DFT results

Within PBE+D3(BJ), Bi4Sb4Te5Se7 (P2/m) is found to have a formation energy referenced to the C2/m phases of BiSbTe3 and BiSbSe3 of -4.701 meV per atom.